Hf2PdAg3 (P4mm) | LDA (remark: doubtful: it includes the strain energy of another functional's geometry) | E_f: -0.30 eV per atom
LaHBrI (R3m), under 1.5 GPa pressure | rVV10 (remark: without LO-TO splitting) | top zone-centre optical mode: 977 cm-1
Mg2TaN3 (C2/m) | optB88-vdW (remark: doubtful: it includes the strain energy of another functional's geometry) | E_f: -1.36 eV per atom
FeNiO3 (R-3) | HSE | magnetization M: 0.40 μ_B/atom
HfAlC2 (P4/mmm), +2.4% [001] uniaxial strain, lateral dimensions fixed | vdW-DF-cx | near-Fermi-level density of states (DOS, window half-width ≈ 0.2 eV): 0.610 states/eV per atom | mean magnitude of the group velocity on the Fermi surface: 4.316 10⁵ m/s | strain-induced change in total energy: 6.563 meV atom⁻¹ | longitudinal stress in uniaxial tension (+) or compression (−): 7.871 GPa
La2RhSe (R-3m) | MACE-MPA-0 (machine-learned potential) | lowest optical phonon frequency at Γ (imaginary shown as negative): 58.86 cm-1
ilmenite-type MgGeO3, under uniaxial strain of -0.5% in the [0001] direction | rigid-ion Morse (force field) | strain-induced change in total energy: 0.212 meV atom⁻¹ | longitudinal stress in uniaxial tension (+) or compression (−): -1.375 GPa
Ba2CuPtGe6 (Amm2) | r²SCAN | volume per atom: 21.4 Å³/atom